Mo(CO)6 adsorbed on a full inhibitor layer of trichloro(propyl)silane (bound by Si(nPr)Cl3 → SiC3H7* + 3 Cl*; 1.3 per nm²) on clean (110) facet of W (supercell area of 1.48 nm²) was studied in r²SCAN+rVV10 (remark: not checked against measurements; the adsorbed molecule has taken so much charge that it has all but reacted; the inhibitors move aside, over an unknown barrier), where its molecular adsorption energy (negative if bound) equals -3.51 eV.
A Zr_i center in germanium (Ge) (in the energetically most favorable arrangement on its migration route) was studied in GGA-PBEsol (remark: the same calculation in r2SCAN missed its lab check), where its relaxation volume (charge +2, Fermi level at the valence band top) equals 26.1 Å³ and its relaxation volume (charge +2, Fermi level at the conduction band bottom) equals 40.2 Å³.
the gas-phase reaction TeHCl → Te + HCl was studied in ωB97M-V//PBE0-D3(BJ) (remark: not checked against measurements; spin-contaminated; the products need a change of spin), where its activation enthalpy at 298 K (one step) equals 163.1 kJ/mol, its Gibbs energy of activation at 298 K and 1 bar (one step) equals 163 kJ/mol, its Gibbs energy of activation at 500 K and 1 bar (one step) equals 163 kJ/mol and its Gibbs energy of activation at 700 K and 1 bar (one step) equals 164 kJ/mol.
The band of the Mo-O stretch of O bonded to Mo and Si (mixed with the Si-O stretch of O bonded to Mo and Si; one mode per cell) at the reacting site after the step O-MoCl4* + H2O → O-MoCl3(OH)* + HCl (earlier: MoCl5 binds at O-H and loses Cl as HCl) on α-cristobalite SiO2(101) surface with 4.9 single silanol groups per nm² (simulation cell of 1.6 nm²) was studied in GGA-PBEsol (remark: the product may have lower forms), where its mean length of the stretching bonds equals 1.809 Å.
Within r2SCAN meta-GGA, Au on Si's site at the 30° Shockley partial in Si (Fd-3m) (Burgers vector 1/6⟨112⟩, line along ⟨110⟩, glide plane (111), core structure: glide set, with its core atoms paired along the line, one defect per 15.4 Å of line) (remark: not checked against measurements) is found to have a transition level above the bulk valence band (0/-1, at the core) of 0.27 eV, a transition level above the bulk valence band (+1/0, in the bulk) of 0.14 eV and a transition level above the bulk valence band (0/-1, in the bulk) of 0.50 eV.
the gas-phase dissociative ionization e⁻ + InMe(SiMe3) → In(SiMe3) + CH3⁺ + 2 e⁻ was studied in CCSD(T)//ωB97X-D3(BJ) (remark: not checked against measurements), where its thermochemical threshold energy at 0 K equals 11.19 eV.
The reaction Ru(EtCp)(NC4H4) → Ru(NC4H4)* + EtCp* (Ru(EtCp)(NC4H4) = (ethylcyclopentadienyl)(pyrrolyl)ruthenium) on clean (111) facet of Cu (supercell area of 0.88 nm²) was studied in r²SCAN+rVV10 (remark: not checked against measurements), where its reaction energy (from the separated reactants to the adsorbed products) equals -0.57 eV.
Within HSE06 hybrid DFT, interstitial F in amorphous InGaZnO4 of low density (5.53 g/cm³) (at a site where it rests at charge -1 as a fluoride ion, with F bonded to Zn at 2.01 Å, In at 2.06 Å, Fermi level at the conduction band minimum, against ½F2) (remark: a learned potential made the glass; not checked against measurements; one site in one model) is found to have a formation energy (charge -1) of -3.83 eV.
A Ga_Si center in β-silicon nitride (charge 0, spin 1/2, about Cs symmetry, nucleus: Si with 4 N at 1.72 to 1.74 Å, 4.22 Å from the atom with the most spin, mean of 2 alike) was studied in HSE06 hybrid DFT (remark: the isotropic part lacks core polarization), where its principal ²⁹Si hyperfine value (smallest in size) equals 1.02 MHz, its principal ²⁹Si hyperfine value (middle in size) equals 1.51 MHz and its principal ²⁹Si hyperfine value (largest in size) equals 1.59 MHz.
the reaction CO2* → CO* + O* on Ru(0001) precovered with 9.8 O per nm² (1.02 nm² cell) was studied in harmonic transition-state theory on r²SCAN+rVV10//rev-vdW-DF2 (remark: the same calculation in rev-vdW-DF2 missed its lab check on clean surfaces' barriers), where its log10 of the forward rate constant in s⁻¹ (200 °C) equals 2.9, its log10 of the forward rate constant in s⁻¹ (300 °C) equals 4.3, its log10 of the forward rate constant in s⁻¹ (400 °C) equals 5.3, its log10 of the backward rate constant in s⁻¹ (300 °C, per site at unit coverages) equals 0.3 and its log10 of the reaction probability per collision from the gas (300 °C, if the layer doesn't block it) equals -7.5.
The reaction [C4H4N]* + HfCl4 → Cl* + [C4H4N]HfCl3 at a full inhibitor layer of pyrrole (bound by pyrrole + OH* → C4H4N* + H2O; 3.3 per nm²), less one molecule per cell, on amorphous HfO2 with 6.7 OH per nm² (1.19 nm² cell, gas at 10 Pa) was studied in transition-state theory on ωB97M-V//r²SCAN+rVV10 (remark: not checked against measurements; in the adsorbed product the ligand only bridges to the surface; one patch of a glass that a learned potential made; the separated products may be too high; with estimated vibrations), where its Arrhenius activation energy of desorption of the gaseous product (250 °C) equals 1.04 eV and its log10 of the rate constant of desorption of the gaseous product in s⁻¹ (250 °C) equals 8.5.
titanium incorporated on the nickel sublattice at the Σ5 (310) symmetric tilt grain boundary about [001] in CsCl-type NiAl (solute coverage 1.29 atoms/nm²) was studied in PBEsol + Landauer transport (remark: the same calculation in r2SCAN missed its lab check on pure metals' clean boundaries; what a magnetic solute adds depends strongly on the functional; the functionals differ on the solute's moment; may not be converged; its magnetic state is unsure), where its specific resistance of one spin channel alone (spin up) equals 1.92 fΩ m² and its specific resistance of one spin channel alone (spin down) equals 1.92 fΩ m².
CH3CHCH* → CH2CHCH* + H* on the Si-terminated C54-TiSi2(111) surface was studied in rev-vdW-DF2, where its C-H distance in the transition state (breaking bond) equals 1.64 Å, its magnitude of the transition state's imaginary frequency (rigid slab) equals 870 cm-1, its net Bader charge on the adsorbate in the transition state equals -1.32 e and its zero-point correction to the forward barrier equals -0.12 eV.
gaseous WF3(OH)⁻ (doublet, anion of: trifluoro(hydroxo)tungsten) was studied in B2GP-PLYP-D3(BJ)//ωB97X-D3(BJ), where its electronic energy of the quartet relative to the doublet equals 0.28 eV.
Mn-doped, O-deficient tetragonal Hf0.5Zr0.5O2 (P42/nmc) with Mn on 6.25% of cation sites and compensating vacancies on 3.12% of O sites (fully relaxed Hf15Zr15Mn2O62 supercell, one special quasi-random structure) was studied in HSE06 hybrid DFT (remark: not checked against measurements), where its theoretical band gap (counting any defect levels) equals 4.24 eV.
a C dangling bond back-bonded to three Si atoms near the Al2O3/4H-SiC(0001) interface (0.9 Å into the 4H-SiC from interface 2, the C face, (000-1), of 4H-SiC against Al2O3, total charge +1, reaction: among the atoms of C-H + H in a bond of the channel, a step that breaks C-Si, C-H and Al-H and forms C-H and C-Al) was studied in r²SCAN + transition-state theory with a kT/h prefactor (remark: one path at one site in one model; a more direct path may be much lower; the products have a lower arrangement; the same calculation in HSE06 missed its lab check), where its log10 of the zero-point-corrected reverse rate per second (at 125 °C) equals 7.9 and its log10 of the zero-point-corrected reverse rate per second (at 400 °C) equals 10.2.
the ligand redistribution TaF5(g) + Al(CH3)3(g) → Ta(CH3)F4(g) + Al(CH3)2F(g) was studied in ωB97M-V//ωB97X-D3(BJ) (remark: not checked against measurements), where its reaction enthalpy at 298 K equals -36.5 kJ/mol, its Gibbs energy of reaction at 100 °C and 1 bar equals -44.1 kJ/mol, its Gibbs energy of reaction at 200 °C and 1 bar equals -46.2 kJ/mol, its Gibbs energy of reaction at 300 °C and 1 bar equals -48.2 kJ/mol and its Gibbs energy of reaction at 400 °C and 1 bar equals -50.3 kJ/mol.
Within GGA-PBEsol, In-substituted wurtzite GaN (16.7% cation-site substitution) ((0001)-oriented film at -3% biaxial strain, single Ga40In8N48 special quasirandom structure) (remark: not checked against measurements) is found to have an electromechanical coupling kt² of 0.6 %.
A Ga atom (bonded to 4 O at 1.83 to 1.88 Å) in amorphous Ga-Zn oxide (Ga:Zn = 1:1) (defect-free, quenched sample 2) was studied in r²SCAN with semicore states (remark: such values missed their lab check; a learned potential made the glass), where its quadrupole coupling C_Q of ⁷¹Ga equals 15.6 MHz.
the reaction (Cp)* → cyclo[CCHCHCHCH]* + H* on Rh(111) precovered with 3.0 I per nm² (A = 1.01 nm²) was studied in harmonic transition-state theory on r²SCAN+rVV10//rev-vdW-DF2 (remark: the same calculation in rev-vdW-DF2 missed its lab check on clean surfaces' barriers; the slab's lower magnetic state isn't used), where its log10 of the forward rate constant in s⁻¹ (200 °C) equals 1.9, its log10 of the forward rate constant in s⁻¹ (300 °C) equals 3.9, its log10 of the forward rate constant in s⁻¹ (400 °C) equals 5.3 and its log10 of the backward rate constant in s⁻¹ (300 °C, per site at unit coverages) equals 8.4.
Within PBEsol on r²SCAN geometries, an excess K atom in non-crystalline Ta2O5 (EF at midgap) (remark: not checked against measurements; a learned potential made the glass) is found to have a most stable charge state of 1 e.
O_Rh in RhAl(110) (Al/Rh-terminated, site depth 0.2 Å) (off-site relaxation of O) was studied in BEEF-vdW on rescaled rev-vdW-DF2 geometries (remark: the same calculation in rev-vdW-DF2 missed its lab check on pure metals; metastable, as the impurity lies lower away from the site), where its substitution energy (O taken from gaseous H2O minus H2, Rh returned to solid Rh) equals 1.81 eV.
Within HSE06 hybrid DFT, a B_Sn center in alpha-tin monoxide (P4/nmm, #129) (using elemental reference phases for the atomic chemical potentials) (remark: an unsure finite-size correction; not checked against measurements) is found to have a formation energy with Fermi level in mid gap of -0.85 eV, a most stable charge with Fermi level in mid gap of 1 e and a formation energy with Fermi level at valence band top (charge +1) of -1.02 eV.
the reaction RhCp(CO)* → Rh(Cp)* + CO* on Si-terminated MnP-type RhSi(011) (axes b < a < c) was studied in harmonic transition-state theory on rev-vdW-DF2 (remark: this method missed its lab check on barriers), where its log10 of the forward rate constant in s⁻¹ (200 °C) equals 12.2, its log10 of the forward rate constant in s⁻¹ (300 °C) equals 12.3, its log10 of the forward rate constant in s⁻¹ (400 °C) equals 12.3 and its log10 of the backward rate constant in s⁻¹ (300 °C, per site at unit coverages) equals 11.3.